DFT results

r2SCAN meta-GGA gives Ta2In (I4/mmm) an average volume per atom of 19.1 Å³ per atom. r2SCAN meta-GGA predicts that ordered SnS0.25Te0.75 (C2/m) has an average volume per atom of 30.2 Å³ per atom. GGA-PBEsol predicts that TaWMo2N4 (P-3m1) (at 12 GPa) has an average volume per atom of 9.7 Å³ per atom. r2SCAN meta-GGA predicts that HfPdCu4 (F-43m) has a calculated density of 11.22 g/cm³, an avg. NN distance r_NN of 2.548 angstrom, a cell parameter a of 6.833 angstrom and a mean bond length between the Pd site and its 16 nearest neighbours of 2.864 angstrom.